| crystal | space group | method | cell volume per atom [Å3/atom] |
|---|---|---|---|
| AgLiTi₄ | P4/mmm | AM05 | 17.4 |
| Sr₄As₂BrI | R3̄m | r²SCAN | 34.7 |